Relaxed structures from a DFT study of the etch step (*N)SiF3 + HF(g) → *NH + SiF4(g) (HF breaking the last Si-N back bond, with a neighbouring group of the surface as the proton's relay; once the site has reacted with 2 HF; the site also has a dative bond to *NH2) on β-Si3N4(10-10) with 4.5 NH2 and 4.5 NH per nm²

They can include metastable forms, forms that only their symmetry keeps from distorting, and reference structures, such as a clean host or a free molecule. Many lattices were held, and may come from another functional. Learned potentials proposed many of the starting structures, and made any amorphous part.

A slab (4 F, 31 H, 53 N and 36 Si atoms), relaxed in r2SCAN+rVV10 with the first 48 atoms held:
124
Lattice="11.5584 0 0 -1.5723 11.451 0 0 0 25" pbc="T T F"
H 10.957 0.417 6
H 8.768 2.325 6
H 6.58 4.234 6
H 4.391 6.142 6
H 2.203 8.051 6
H 0.014 9.96 6
H 4.838 0.961 7.159
H 2.649 2.869 7.159
H 0.461 4.778 7.159
H 9.831 6.686 7.159
H 7.642 8.595 7.159
H 5.454 10.504 7.159
Si 10.872 0.317 7.477
Si 8.683 2.225 7.477
Si 6.495 4.134 7.477
Si 4.306 6.042 7.477
Si 2.118 7.951 7.477
Si -0.071 9.859 7.477
N 5.232 0.477 7.955
N 9.247 0.663 7.975
N 3.044 2.386 7.955
N 7.058 2.571 7.975
N 0.855 4.294 7.955
N 4.87 4.48 7.975
N 10.225 6.203 7.955
N 2.681 6.388 7.975
N 8.037 8.111 7.955
N 0.493 8.297 7.975
N 5.848 10.02 7.955
N 9.863 10.205 7.975
N 0.355 1.511 8.179
N 9.725 3.42 8.179
N 7.536 5.328 8.179
N 5.348 7.237 8.179
N 3.159 9.145 8.179
N 0.971 11.054 8.179
Si 1.998 1.187 8.629
Si -0.191 3.095 8.629
Si 9.18 5.003 8.629
Si 6.991 6.912 8.629
Si 4.803 8.82 8.629
Si 2.614 10.729 8.629
Si 6.138 1.516 8.997
Si 3.95 3.425 8.997
Si 1.761 5.333 8.997
Si -0.427 7.242 8.997
Si 8.943 9.15 8.997
Si 6.754 11.059 8.997
N 7.26 0.605 9.939
N 5.072 2.517 9.928
N 2.872 4.406 9.939
N 0.69 6.324 9.944
N 10.054 8.234 9.935
N 7.865 10.146 9.94
N 2.119 1.247 10.379
N -0.07 3.182 10.355
N 9.301 5.092 10.363
N 7.109 6.996 10.365
N 4.924 8.9 10.356
N 2.709 10.801 10.379
Si 1.074 2.292 11.308
Si 10.437 4.187 11.313
Si 8.237 6.09 11.32
Si 6.042 7.989 11.328
Si 3.901 9.929 11.314
Si 3.3 0.411 11.365
Si 5.244 2.698 11.638
Si 7.406 0.779 11.657
Si 3.032 4.57 11.656
Si 0.835 6.466 11.671
Si 10.189 8.356 11.654
Si 7.986 10.295 11.654
N 6.881 2.371 12.095
N 4.679 4.267 12.097
N 2.483 6.153 12.113
H 0.923 8.759 12.091
N 9.655 9.965 12.066
N 9.039 0.429 12.151
N 0.234 8.009 12.166
N 4.238 1.499 12.276
N 1.984 3.368 12.275
N -0.218 5.266 12.3
N 9.146 7.172 12.307
N 6.972 9.077 12.284
N 4.803 11.031 12.26
N 0.147 1.281 12.383
N 9.561 3.176 12.419
N 7.375 5.075 12.429
N 5.184 6.961 12.436
N 3.159 8.897 12.468
N 0.825 11.045 12.649
Si -0.885 11.154 12.717
Si 10.087 1.597 12.872
Si 7.927 3.495 12.875
Si 5.735 5.388 12.878
Si 3.538 7.29 12.877
H 9.508 6.723 13.139
H 4.498 1.167 13.195
H 0.028 4.888 13.206
H 7.17 8.74 13.216
H 4.895 10.78 13.235
H 1.973 3.207 13.274
H 2.888 9.406 13.301
Si 1.122 10.957 14.379
F 2.766 11.056 14.369
N -0.807 10.859 14.492
N 10.137 1.326 14.587
N 7.839 3.158 14.565
N 5.623 5.087 14.576
N 3.316 7.041 14.572
H -1.123 9.93 14.755
H 6.918 3.35 14.95
H 4.707 5.333 14.946
H 2.348 6.98 14.867
H 0.175 0.083 14.991
H 9.215 1.367 15.011
H 10.713 2.026 15.052
H 8.53 3.63 15.138
H 6.321 5.569 15.133
F 1.178 9.531 15.138
H 3.796 7.679 15.196
F 2.619 0.873 15.299
F 1.149 2.944 15.293
H 1.722 2.196 15.351

A slab (4 F, 31 H, 53 N and 36 Si atoms), relaxed in r2SCAN+rVV10 with the first 48 atoms held:
124
Lattice="11.5584 0 0 -1.5723 11.451 0 0 0 25" pbc="T T F"
H 10.957 0.417 6
H 8.768 2.325 6
H 6.58 4.234 6
H 4.391 6.142 6
H 2.203 8.051 6
H 0.014 9.96 6
H 4.838 0.961 7.159
H 2.649 2.869 7.159
H 0.461 4.778 7.159
H 9.831 6.686 7.159
H 7.642 8.595 7.159
H 5.454 10.504 7.159
Si 10.872 0.317 7.477
Si 8.683 2.225 7.477
Si 6.495 4.134 7.477
Si 4.306 6.042 7.477
Si 2.118 7.951 7.477
Si -0.071 9.859 7.477
N 5.232 0.477 7.955
N 9.247 0.663 7.975
N 3.044 2.386 7.955
N 7.058 2.571 7.975
N 0.855 4.294 7.955
N 4.87 4.48 7.975
N 10.225 6.203 7.955
N 2.681 6.388 7.975
N 8.037 8.111 7.955
N 0.493 8.297 7.975
N 5.848 10.02 7.955
N 9.863 10.205 7.975
N 0.355 1.511 8.179
N 9.725 3.42 8.179
N 7.536 5.328 8.179
N 5.348 7.237 8.179
N 3.159 9.145 8.179
N 0.971 11.054 8.179
Si 1.998 1.187 8.629
Si -0.191 3.095 8.629
Si 9.18 5.003 8.629
Si 6.991 6.912 8.629
Si 4.803 8.82 8.629
Si 2.614 10.729 8.629
Si 6.138 1.516 8.997
Si 3.95 3.425 8.997
Si 1.761 5.333 8.997
Si -0.427 7.242 8.997
Si 8.943 9.15 8.997
Si 6.754 11.059 8.997
N 7.26 0.6 9.937
N 5.086 2.525 9.919
N 2.868 4.401 9.944
N 0.691 6.323 9.939
N 10.053 8.233 9.929
N 7.872 10.145 9.934
N 2.069 1.216 10.384
N -0.076 3.178 10.366
N 9.301 5.103 10.364
N 7.117 7.021 10.364
N 4.925 8.926 10.353
N 2.678 10.819 10.39
Si 1.056 2.277 11.324
Si 10.437 4.203 11.311
Si 8.242 6.113 11.321
Si 6.048 8.015 11.323
Si 3.884 9.941 11.312
Si 3.261 0.416 11.392
Si 5.253 2.704 11.625
Si 10.201 8.367 11.644
Si 8.014 10.307 11.639
Si 7.396 0.771 11.654
Si 3.026 4.553 11.666
Si 0.841 6.471 11.664
N 9.697 9.991 12.041
N 9.044 0.436 12.128
N 6.89 2.372 12.085
N 4.675 4.261 12.12
N 2.479 6.134 12.117
N 0.24 8.011 12.148
H 0.914 8.772 12.086
N 4.233 1.516 12.242
N 1.976 3.347 12.3
N -0.211 5.27 12.304
N 9.168 7.178 12.307
N 7 9.093 12.266
N 4.798 11.029 12.264
N 0.139 1.284 12.443
N 9.554 3.198 12.422
N 7.366 5.091 12.416
N 5.179 6.984 12.418
N 3.123 8.881 12.41
Si 10.066 1.617 12.839
N 0.833 11.109 12.772
Si -0.862 11.157 12.787
Si 7.913 3.514 12.861
Si 5.73 5.412 12.876
Si 3.529 7.297 12.856
H 0.134 4.825 13.145
H 9.566 6.707 13.11
H 2.547 9.291 13.138
H 3.953 1.684 13.199
H 2.17 3 13.233
H 4.539 11.067 13.241
H 6.875 9.018 13.266
N -1.401 10.782 14.543
Si 1.489 11.175 14.494
N 9.997 1.344 14.577
F 2.823 1.388 14.557
N 7.808 3.197 14.56
N 5.623 5.139 14.578
N 3.306 7.057 14.555
F 1.419 9.512 14.574
H 9.902 9.799 14.591
F 3.085 11.249 14.625
H 9.291 11.424 14.694
H 2.33 7.006 14.823
H 9.049 1.501 14.921
H 6.867 3.367 14.911
H 4.709 5.404 14.942
H 10.594 1.997 15.082
H 8.44 3.757 15.124
H 6.321 5.639 15.118
H 3.741 7.753 15.152
H -0.763 10.975 15.327
F 0.796 11.162 16

A slab (4 F, 31 H, 53 N and 36 Si atoms), relaxed in r2SCAN+rVV10 with the first 48 atoms held:
124
Lattice="11.5584 0 0 -1.5723 11.451 0 0 0 25" pbc="T T F"
H 10.957 0.417 6
H 8.768 2.325 6
H 6.58 4.234 6
H 4.391 6.142 6
H 2.203 8.051 6
H 0.014 9.96 6
H 4.838 0.961 7.159
H 2.649 2.869 7.159
H 0.461 4.778 7.159
H 9.831 6.686 7.159
H 7.642 8.595 7.159
H 5.454 10.504 7.159
Si 10.872 0.317 7.477
Si 8.683 2.225 7.477
Si 6.495 4.134 7.477
Si 4.306 6.042 7.477
Si 2.118 7.951 7.477
Si -0.071 9.859 7.477
N 5.232 0.477 7.955
N 9.247 0.663 7.975
N 3.044 2.386 7.955
N 7.058 2.571 7.975
N 0.855 4.294 7.955
N 4.87 4.48 7.975
N 10.225 6.203 7.955
N 2.681 6.388 7.975
N 8.037 8.111 7.955
N 0.493 8.297 7.975
N 5.848 10.02 7.955
N 9.863 10.205 7.975
N 0.355 1.511 8.179
N 9.725 3.42 8.179
N 7.536 5.328 8.179
N 5.348 7.237 8.179
N 3.159 9.145 8.179
N 0.971 11.054 8.179
Si 1.998 1.187 8.629
Si -0.191 3.095 8.629
Si 9.18 5.003 8.629
Si 6.991 6.912 8.629
Si 4.803 8.82 8.629
Si 2.614 10.729 8.629
Si 6.138 1.516 8.997
Si 3.95 3.425 8.997
Si 1.761 5.333 8.997
Si -0.427 7.242 8.997
Si 8.943 9.15 8.997
Si 6.754 11.059 8.997
N 7.26 0.599 9.937
N 5.086 2.525 9.919
N 2.869 4.401 9.944
N 0.691 6.323 9.939
N 10.053 8.232 9.929
N 7.872 10.145 9.933
N 2.069 1.216 10.385
N -0.077 3.177 10.366
N 9.301 5.103 10.364
N 7.119 7.025 10.365
N 4.923 8.926 10.353
N 2.677 10.819 10.391
Si 1.056 2.278 11.325
Si 10.437 4.203 11.311
Si 8.243 6.114 11.321
Si 6.048 8.017 11.323
Si 3.883 9.941 11.313
Si 3.261 0.417 11.393
Si 5.253 2.704 11.625
Si 10.203 8.367 11.643
Si 8.015 10.308 11.638
Si 7.396 0.771 11.654
Si 3.026 4.554 11.665
Si 0.841 6.471 11.664
N 9.698 9.993 12.037
N 9.044 0.436 12.128
N 6.89 2.372 12.085
N 4.676 4.262 12.119
N 2.479 6.134 12.115
N 0.242 8.012 12.147
H 0.917 8.772 12.084
N 4.235 1.516 12.242
N 1.977 3.347 12.3
N -0.21 5.27 12.303
N 9.17 7.179 12.304
N 6.998 9.096 12.267
N 4.798 11.028 12.266
N 0.139 1.285 12.444
N 9.554 3.198 12.422
N 7.366 5.092 12.416
N 5.178 6.985 12.418
N 3.122 8.882 12.413
Si 10.065 1.617 12.84
N 0.833 11.112 12.774
Si -0.863 11.158 12.787
Si 7.912 3.515 12.861
Si 5.73 5.413 12.874
Si 3.528 7.297 12.856
H 0.131 4.828 13.147
H 9.557 6.716 13.117
H 2.547 9.292 13.141
H 3.953 1.687 13.197
H 2.166 3.006 13.236
H 4.519 11.085 13.237
H 6.809 9.08 13.259
N -1.406 10.776 14.54
Si 1.489 11.181 14.495
N 9.996 1.343 14.578
F 2.828 1.395 14.557
N 7.807 3.198 14.56
N 5.623 5.14 14.577
N 3.306 7.055 14.555
F 1.421 9.518 14.576
H 9.887 9.795 14.578
F 3.085 11.254 14.629
H 9.289 11.422 14.695
H 2.329 7.016 14.824
H 9.047 1.498 14.921
H 6.866 3.369 14.911
H 4.707 5.401 14.941
H 10.591 1.996 15.084
H 8.44 3.758 15.124
H 6.319 5.644 15.117
H 3.751 7.744 15.152
H -0.769 10.958 15.326
F 0.787 11.171 15.997

A slab (4 F, 31 H, 53 N and 36 Si atoms), relaxed in r2SCAN+rVV10 with the first 48 atoms held:
124
Lattice="11.5584 0 0 -1.5723 11.451 0 0 0 25" pbc="T T F"
H 10.957 0.417 6
H 8.768 2.325 6
H 6.58 4.234 6
H 4.391 6.142 6
H 2.203 8.051 6
H 0.014 9.96 6
H 4.838 0.961 7.159
H 2.649 2.869 7.159
H 0.461 4.778 7.159
H 9.831 6.686 7.159
H 7.642 8.595 7.159
H 5.454 10.504 7.159
Si 10.872 0.317 7.477
Si 8.683 2.225 7.477
Si 6.495 4.134 7.477
Si 4.306 6.042 7.477
Si 2.118 7.951 7.477
Si -0.071 9.859 7.477
N 5.232 0.477 7.955
N 9.247 0.663 7.975
N 3.044 2.386 7.955
N 7.058 2.571 7.975
N 0.855 4.294 7.955
N 4.87 4.48 7.975
N 10.225 6.203 7.955
N 2.681 6.388 7.975
N 8.037 8.111 7.955
N 0.493 8.297 7.975
N 5.848 10.02 7.955
N 9.863 10.205 7.975
N 0.355 1.511 8.179
N 9.725 3.42 8.179
N 7.536 5.328 8.179
N 5.348 7.237 8.179
N 3.159 9.145 8.179
N 0.971 11.054 8.179
Si 1.998 1.187 8.629
Si -0.191 3.095 8.629
Si 9.18 5.003 8.629
Si 6.991 6.912 8.629
Si 4.803 8.82 8.629
Si 2.614 10.729 8.629
Si 6.138 1.516 8.997
Si 3.95 3.425 8.997
Si 1.761 5.333 8.997
Si -0.427 7.242 8.997
Si 8.943 9.15 8.997
Si 6.754 11.059 8.997
N 7.262 0.608 9.943
N 5.076 2.523 9.94
N 2.872 4.414 9.944
N 0.685 6.322 9.945
N 10.041 8.225 9.947
N 7.864 10.141 9.949
N 2.141 1.288 10.346
N -0.069 3.173 10.36
N 9.29 5.073 10.365
N 7.091 6.973 10.367
N 4.928 8.89 10.357
N 2.753 10.814 10.354
Si 3.207 0.302 11.337
Si 1.055 2.239 11.295
Si 10.41 4.148 11.306
Si 8.193 6.038 11.312
Si 6.002 7.943 11.323
Si 3.865 9.893 11.298
Si 7.367 0.726 11.666
Si 5.169 2.611 11.668
Si 2.979 4.517 11.67
Si 0.787 6.432 11.678
Si 10.125 8.301 11.68
Si 7.95 10.232 11.676
N 6.808 2.288 12.148
H 0.743 8.782 12.083
N 8.985 0.358 12.175
N 4.602 4.175 12.16
N 2.417 6.083 12.151
N 0.161 7.941 12.203
N 9.573 9.88 12.171
N 0.128 1.183 12.332
N 4.171 1.377 12.322
N 1.949 3.295 12.323
N -0.249 5.207 12.323
N 9.083 7.099 12.336
N 6.914 9.019 12.322
N 4.763 10.971 12.306
N 9.514 3.099 12.365
N 7.306 4.997 12.375
N 5.111 6.898 12.391
N 3.105 8.845 12.419
N 0.762 10.766 12.359
Si -0.811 11.052 12.644
Si 10.074 1.526 12.808
Si 7.882 3.434 12.847
H 4.772 0.769 12.88
Si 5.678 5.331 12.857
Si 3.473 7.253 12.858
H 2.383 9.32 12.961
H 2.413 2.776 13.064
H 0.219 4.683 13.056
H 9.571 6.573 13.055
H 7.354 8.518 13.087
H 5.187 10.461 13.072
N -1.003 10.888 14.517
N 10.108 1.297 14.555
N 7.87 3.187 14.561
N 5.619 5.11 14.578
N 3.258 7.023 14.566
H 2.325 6.752 14.847
H -1.063 9.907 14.778
H 9.679 11.419 14.786
H 9.17 1.415 14.939
H 4.729 5.447 14.945
H 10.671 2.025 14.993
H 6.956 3.379 14.962
H -0.194 11.296 14.976
F 5.348 1.616 15.095
H 8.55 3.76 15.051
H 6.352 5.622 15.06
F 2.747 1.849 15.224
H 3.601 7.749 15.182
F 2.26 11.01 15.391
Si 4.024 1.081 15.706
F 4.096 1.24 17.262

A slab (4 F, 31 H, 53 N and 36 Si atoms), relaxed in r2SCAN+rVV10 with the first 48 atoms held:
124
Lattice="11.5584 0 0 -1.5723 11.451 0 0 0 25" pbc="T T F"
H 10.957 0.417 6
H 8.768 2.325 6
H 6.58 4.234 6
H 4.391 6.142 6
H 2.203 8.051 6
H 0.014 9.96 6
H 4.838 0.961 7.159
H 2.649 2.869 7.159
H 0.461 4.778 7.159
H 9.831 6.686 7.159
H 7.642 8.595 7.159
H 5.454 10.504 7.159
Si 10.872 0.317 7.477
Si 8.683 2.225 7.477
Si 6.495 4.134 7.477
Si 4.306 6.042 7.477
Si 2.118 7.951 7.477
Si -0.071 9.859 7.477
N 5.232 0.477 7.955
N 9.247 0.663 7.975
N 3.044 2.386 7.955
N 7.058 2.571 7.975
N 0.855 4.294 7.955
N 4.87 4.48 7.975
N 10.225 6.203 7.955
N 2.681 6.388 7.975
N 8.037 8.111 7.955
N 0.493 8.297 7.975
N 5.848 10.02 7.955
N 9.863 10.205 7.975
N 0.355 1.511 8.179
N 9.725 3.42 8.179
N 7.536 5.328 8.179
N 5.348 7.237 8.179
N 3.159 9.145 8.179
N 0.971 11.054 8.179
Si 1.998 1.187 8.629
Si -0.191 3.095 8.629
Si 9.18 5.003 8.629
Si 6.991 6.912 8.629
Si 4.803 8.82 8.629
Si 2.614 10.729 8.629
Si 6.138 1.516 8.997
Si 3.95 3.425 8.997
Si 1.761 5.333 8.997
Si -0.427 7.242 8.997
Si 8.943 9.15 8.997
Si 6.754 11.059 8.997
N 7.264 0.61 9.944
N 5.073 2.519 9.939
N 2.873 4.414 9.944
N 0.685 6.322 9.944
N 10.043 8.226 9.946
N 7.866 10.143 9.948
N 2.132 1.279 10.344
N -0.071 3.173 10.361
N 9.289 5.074 10.366
N 7.092 6.975 10.368
N 4.931 8.9 10.359
N 2.752 10.817 10.353
Si 3.211 0.303 11.336
Si 1.057 2.242 11.294
Si 10.411 4.151 11.308
Si 8.196 6.041 11.315
Si 6.005 7.949 11.322
Si 3.866 9.906 11.305
Si 7.362 0.725 11.671
Si 5.178 2.621 11.663
Si 2.983 4.521 11.67
Si 0.791 6.434 11.676
Si 10.131 8.305 11.678
Si 7.962 10.24 11.672
N 6.814 2.294 12.144
N 2.421 6.087 12.145
H 0.758 8.779 12.086
N 8.99 0.364 12.172
N 4.611 4.185 12.16
N 0.167 7.945 12.201
N 9.586 9.888 12.165
N 0.131 1.189 12.335
N 4.153 1.411 12.272
N 1.94 3.308 12.33
N -0.246 5.211 12.324
N 9.088 7.105 12.336
N 6.922 9.027 12.32
N 4.781 10.959 12.334
N 9.516 3.106 12.375
N 7.313 5.003 12.385
N 5.116 6.908 12.392
N 3.1 8.846 12.41
N 0.779 10.79 12.393
Si -0.803 11.06 12.653
Si 10.077 1.531 12.807
Si 7.884 3.436 12.853
Si 5.682 5.342 12.861
Si 3.473 7.259 12.857
H 5.34 10.353 12.932
H 2.443 2.763 13.027
H 0.233 4.68 13.047
H 2.403 9.329 12.976
H 9.574 6.579 13.057
H 7.354 8.53 13.092
H 4.417 1.032 13.169
N -1.014 10.888 14.524
N 10.134 1.319 14.557
N 7.837 3.171 14.572
N 5.63 5.123 14.582
N 3.251 7.027 14.561
H 11.262 0.017 14.786
H 2.32 6.739 14.833
H -1.142 9.911 14.776
H 6.925 3.441 14.94
F 5.419 1.298 15.048
H 9.203 1.379 14.962
H 10.671 2.077 14.976
H 4.73 5.421 14.954
H -0.185 11.238 14.996
H 8.534 3.715 15.073
H 6.342 5.666 15.062
F 5.988 11.246 15.104
H 3.57 7.765 15.176
F 3.662 10.233 15.442
Si 6.125 0.051 15.661
F 6.253 0.285 17.206

A slab (4 F, 31 H, 53 N and 36 Si atoms), relaxed in r2SCAN+rVV10 with the first 48 atoms held:
124
Lattice="11.5584 0 0 -1.5723 11.451 0 0 0 25" pbc="T T F"
H 10.957 0.417 6
H 8.768 2.325 6
H 6.58 4.234 6
H 4.391 6.142 6
H 2.203 8.051 6
H 0.014 9.96 6
H 4.838 0.961 7.159
H 2.649 2.869 7.159
H 0.461 4.778 7.159
H 9.831 6.686 7.159
H 7.642 8.595 7.159
H 5.454 10.504 7.159
Si 10.872 0.317 7.477
Si 8.683 2.225 7.477
Si 6.495 4.134 7.477
Si 4.306 6.042 7.477
Si 2.118 7.951 7.477
Si -0.071 9.859 7.477
N 5.232 0.477 7.955
N 9.247 0.663 7.975
N 3.044 2.386 7.955
N 7.058 2.571 7.975
N 0.855 4.294 7.955
N 4.87 4.48 7.975
N 10.225 6.203 7.955
N 2.681 6.388 7.975
N 8.037 8.111 7.955
N 0.493 8.297 7.975
N 5.848 10.02 7.955
N 9.863 10.205 7.975
N 0.355 1.511 8.179
N 9.725 3.42 8.179
N 7.536 5.328 8.179
N 5.348 7.237 8.179
N 3.159 9.145 8.179
N 0.971 11.054 8.179
Si 1.998 1.187 8.629
Si -0.191 3.095 8.629
Si 9.18 5.003 8.629
Si 6.991 6.912 8.629
Si 4.803 8.82 8.629
Si 2.614 10.729 8.629
Si 6.138 1.516 8.997
Si 3.95 3.425 8.997
Si 1.761 5.333 8.997
Si -0.427 7.242 8.997
Si 8.943 9.15 8.997
Si 6.754 11.059 8.997
N 7.258 0.609 9.938
N 5.067 2.51 9.939
N 2.873 4.408 9.945
N 0.689 6.322 9.943
N 10.053 8.234 9.943
N 7.867 10.144 9.942
N 2.089 1.244 10.354
N -0.08 3.16 10.364
N 9.295 5.078 10.365
N 7.106 6.989 10.366
N 4.928 8.906 10.361
N 2.752 10.834 10.362
Si 3.258 0.387 11.301
Si 1.036 2.238 11.323
Si 10.417 4.158 11.316
Si 8.228 6.073 11.318
Si 6.038 7.98 11.325
Si 3.899 9.939 11.313
Si 7.391 0.759 11.662
Si 5.217 2.663 11.656
Si 3.005 4.536 11.667
Si 0.808 6.447 11.672
Si 10.168 8.362 11.674
Si 8.003 10.285 11.663
H 0.866 8.756 12.046
N 9.018 0.41 12.133
N 6.852 2.34 12.113
N 2.451 6.114 12.132
N 9.644 9.958 12.122
N 4.641 4.219 12.155
N 0.213 7.982 12.181
N 4.195 1.446 12.254
N 1.956 3.327 12.29
N -0.24 5.242 12.305
N 9.12 7.159 12.314
N 6.953 9.07 12.308
N 4.806 10.995 12.331
N 0.144 1.235 12.425
N 9.541 3.139 12.414
N 7.349 5.046 12.408
N 5.155 6.936 12.404
N 3.136 8.876 12.429
N 0.783 10.923 12.45
Si 3.513 7.271 12.85
Si 10.078 1.554 12.876
Si 7.91 3.471 12.871
Si 5.717 5.372 12.869
H 5.368 10.403 12.941
Si -0.863 11.113 12.894
H 9.511 6.696 13.127
H 7.347 8.608 13.12
H 2.145 3.005 13.231
H 0.098 4.8 13.151
H 2.734 9.355 13.225
H 4.063 1.408 13.253
H 1.311 10.764 13.302
N 10.046 1.248 14.573
N 7.822 3.191 14.578
N 5.635 5.14 14.585
N 3.273 7.058 14.552
N -0.797 10.913 14.609
H 2.323 6.859 14.835
H -0.417 10.02 14.907
H 9.137 1.386 15
F 5.269 1.553 15.047
H 6.926 3.501 14.953
H 4.721 5.399 14.951
H 10.748 1.741 15.112
H 8.561 3.647 15.103
H 6.325 5.689 15.088
H 9.868 11.063 15.065
H 3.683 7.733 15.186
F 3.257 10.496 15.152
F 5.689 11.321 15.178
Si 5.798 0.196 15.603
F 5.756 0.26 17.166

A slab (4 F, 31 H, 53 N and 36 Si atoms), relaxed in r2SCAN+rVV10 with the first 48 atoms held:
124
Lattice="11.5584 0 0 -1.5723 11.451 0 0 0 25" pbc="T T F"
H 10.957 0.417 6
H 8.768 2.325 6
H 6.58 4.234 6
H 4.391 6.142 6
H 2.203 8.051 6
H 0.014 9.96 6
H 4.838 0.961 7.159
H 2.649 2.869 7.159
H 0.461 4.778 7.159
H 9.831 6.686 7.159
H 7.642 8.595 7.159
H 5.454 10.504 7.159
Si 10.872 0.317 7.477
Si 8.683 2.225 7.477
Si 6.495 4.134 7.477
Si 4.306 6.042 7.477
Si 2.118 7.951 7.477
Si -0.071 9.859 7.477
N 5.232 0.477 7.955
N 9.247 0.663 7.975
N 3.044 2.386 7.955
N 7.058 2.571 7.975
N 0.855 4.294 7.955
N 4.87 4.48 7.975
N 10.225 6.203 7.955
N 2.681 6.388 7.975
N 8.037 8.111 7.955
N 0.493 8.297 7.975
N 5.848 10.02 7.955
N 9.863 10.205 7.975
N 0.355 1.511 8.179
N 9.725 3.42 8.179
N 7.536 5.328 8.179
N 5.348 7.237 8.179
N 3.159 9.145 8.179
N 0.971 11.054 8.179
Si 1.998 1.187 8.629
Si -0.191 3.095 8.629
Si 9.18 5.003 8.629
Si 6.991 6.912 8.629
Si 4.803 8.82 8.629
Si 2.614 10.729 8.629
Si 6.138 1.516 8.997
Si 3.95 3.425 8.997
Si 1.761 5.333 8.997
Si -0.427 7.242 8.997
Si 8.943 9.15 8.997
Si 6.754 11.059 8.997
N 7.26 0.605 9.941
N 5.072 2.516 9.928
N 2.872 4.408 9.94
N 0.691 6.324 9.941
N 10.051 8.229 9.938
N 7.864 10.145 9.943
N 2.127 1.253 10.38
N -0.053 3.2 10.358
N 9.291 5.087 10.357
N 7.1 6.992 10.363
N 4.919 8.895 10.354
N 2.707 10.795 10.378
Si 1.055 2.274 11.302
Si 10.425 4.185 11.31
Si 8.225 6.08 11.315
Si 6.031 7.978 11.329
Si 3.894 9.916 11.315
Si 3.286 0.383 11.363
Si 5.242 2.689 11.637
Si 7.4 0.768 11.662
Si 3.022 4.571 11.656
Si 0.822 6.459 11.67
Si 10.18 8.345 11.661
Si 7.979 10.286 11.662
N 6.865 2.355 12.107
N 4.659 4.248 12.105
N 2.467 6.135 12.112
H 0.907 8.751 12.121
N 9.642 9.948 12.082
N 9.025 0.416 12.171
N 0.223 7.995 12.174
N 0.123 1.254 12.342
N 4.201 1.505 12.288
N -0.198 5.235 12.278
N 9.137 7.154 12.298
N 6.955 9.07 12.282
N 4.779 11.032 12.259
N 9.54 3.163 12.387
N 2.019 3.301 12.362
N 7.356 5.063 12.417
N 5.166 6.948 12.428
N 3.152 8.882 12.464
N 0.813 11.03 12.64
Si -0.895 11.14 12.729
H 2.707 2.652 12.781
Si 10.081 1.595 12.873
Si 7.917 3.488 12.872
Si 5.721 5.379 12.88
Si 3.52 7.276 12.882
H 4.526 1.119 13.168
H 9.413 6.765 13.19
H 7.108 8.774 13.236
H 4.849 10.797 13.239
H -0.103 4.966 13.253
H 2.84 9.39 13.284
H 1.262 3.576 13.639
F 2.783 11.04 14.324
Si 1.127 10.989 14.388
F 0.723 3.714 14.49
N -0.809 10.878 14.498
N 10.18 1.378 14.585
N 7.851 3.164 14.56
N 5.62 5.079 14.574
N 3.273 7.018 14.564
H 2.336 6.75 14.835
H -1.134 9.963 14.794
H 0.219 0.133 15.002
H 9.279 1.435 15.048
H 10.784 2.099 14.982
H 6.936 3.351 14.962
H 4.706 5.316 14.953
H 8.557 3.624 15.123
H 6.319 5.564 15.126
F 1.183 9.561 15.147
F 2.629 0.913 15.218
H 3.626 7.702 15.221
